DFT results

| compound | space group | functional | V/N [Å^3/atom] |
|---|---|---|---|
| TaWC2 (tantalum tungsten carbide) | R-3m | DFT-r2SCAN | 10.7 |